When a neutral Ga vacancy (site 2 of 3) in Ga3AlN4 (P3m1) (32-atom cell, from the pure elements) is calculated with LDA, the formation energy is 7.97 eV.
When a neutral Al-on-Sb antisite in InAlNSb (P3m1) (36-atom cell, from the pure elements) is calculated with PBE (remark: doubtful: it includes the strain energy of another functional's geometry), the formation energy is 0.62 eV.
When a neutral As vacancy in GaAlPAs (R3m) (28-atom cell, from the pure elements) is calculated with LDA (remark: doubtful: it includes the strain energy of another functional's geometry), the formation energy is 3.87 eV.
When neutral antisite hafnium on the zirconium sublattice (site 1 of 2) in HfN<sub>5</sub>Zr<sub>4</sub> (R-3m) (30-atom cell, from the pure elements) is calculated with PET-OMat-S (machine-learned potential), the formation energy is -0.04 eV.
We ran PBEsol on a neutral Al vacancy in B2 AlIr (Pm-3m) (32-atom cell, Ir-rich) and found that its formation energy is 0.20 eV.
We ran r2SCAN on a neutral germanium-site vacancy (site 5 of 5) in Ge<sub>5</sub>Si<sub>7</sub> (P1) (24-atom cell, Ge-rich) (remark: doubtful: it includes the strain energy of another functional's geometry) and found that its formation energy is 3.35 eV.
We ran SevenNet-0 (machine-learned potential) on neutral antisite tellurium on the mercury sublattice in Hg<sub>2</sub>STe (P-4m2) (under -0.5% of biaxial strain in the (001) plane, 32-atom cell, from the pure elements) and found that its formation energy is 0.32 eV.
When a neutral Ti-on-Sr antisite in Sr2HfTiO6 (I4/m) (30-atom cell, from the pure elements) is calculated with PBEsol, the formation energy is 3.32 eV.
We ran r2SCAN on the neutral nitrogen self-interstitial in Hf<sub>2</sub>N<sub>5</sub>Zr<sub>3</sub> (C2/m) (30-atom cell, from the pure elements) (remark: doubtful: it includes the strain energy of another functional's geometry) and found that its formation energy is 2.36 eV.
When a neutral N vacancy in TiHf3C3N (R3m) (32-atom cell, from the pure elements) is calculated with PBE, the formation energy is 3.42 eV.
When a neutral fluorine-site vacancy in Cu<sub>2</sub>FN (P-4m2) (32-atom cell, from the pure elements) is calculated with PET-MAD-S 1.6 (machine-learned potential), the formation energy is 3.78 eV.
When a neutral oxygen-site vacancy (next to 3 Sc and 1 Zn) in GaO<sub>4</sub>ScZn (R3m) (28-atom cell, from the pure elements) is calculated with MACE-MPA-0 (machine-learned potential), the formation energy is 5.47 eV.
We ran r2SCAN on a neutral nitrogen-site vacancy in HfN<sub>2</sub>Zr (I4<sub>1</sub>/amd) (32-atom cell, from the pure elements) (remark: doubtful: it includes the strain energy of another functional's geometry) and found that its formation energy is 3.58 eV.
We ran PBEsol on a neutral hafnium-site vacancy in CHf<sub>2</sub>O (R-3m) (28-atom cell, from the pure elements) and found that its formation energy is 2.58 eV.
When neutral antisite bismuth on the tellurium sublattice in a sheet of Bi<sub>2</sub>SeTe<sub>2</sub> (35-atom cell, from the pure elements) is calculated with TPSS (remark: doubtful: it includes the strain energy of another functional's geometry), the formation energy is 1.42 eV.
We ran PET-MAD-S 1.6 (machine-learned potential) on a neutral gallium-site vacancy (site 5 of 6) in AlAs<sub>4</sub>Ga<sub>3</sub> (Pm) (32-atom cell, from the pure elements) and found that its formation energy is 3.61 eV.
We ran PET-OMat-S+D3(BJ) (machine-learned potential) on neutral antisite arsenic on the gallium sublattice (site 1 of 3) in AlAs<sub>6</sub>Ga<sub>5</sub> (R3) (24-atom cell, from the pure elements) and found that its formation energy is 2.00 eV.
When a neutral sulfur-site vacancy (site 5 of 5) in MoS<sub>5</sub>Se<sub>3</sub>W<sub>3</sub> (Cm) (24-atom cell, from the pure elements) is calculated with r²SCAN+rVV10 (remark: doubtful: it includes the strain energy of another functional's geometry), the formation energy is 3.47 eV.
We ran MACE-MPA-0+D3(BJ) (machine-learned potential) on neutral antisite yttrium on the aluminum sublattice in Al<sub>2</sub>LaO<sub>6</sub>Y (R32) (40-atom cell, from the pure elements) and found that its formation energy is 1.73 eV.
When the neutral silicon self-interstitial in FeB-type titanium monosilicide (32-atom cell, Ti-rich) is calculated with PBE, the formation energy is 5.37 eV.
When the neutral aluminum self-interstitial in AlInN<sub>3</sub>Y (P3m1) (24-atom cell, from the pure elements) is calculated with AM05 (remark: doubtful: it includes the strain energy of another functional's geometry), the formation energy is 4.54 eV.
We ran PBE+D3(BJ) on a neutral molybdenum-site vacancy in MoS<sub>2</sub>Se<sub>2</sub>W (P-6m2) (24-atom cell, from the pure elements) and found that its formation energy is 6.83 eV.
When a neutral W-on-Mo antisite (next to 5 S and 1 Se) in W2Mo2S7Se (Pm) (24-atom cell, from the pure elements) is calculated with PBE+D3(BJ), the formation energy is 0.21 eV.
When a neutral zirconium-site vacancy in NOTiZr (R3m) (28-atom cell, from the pure elements) is calculated with LDA (remark: doubtful: it includes the strain energy of another functional's geometry), the formation energy is 1.69 eV.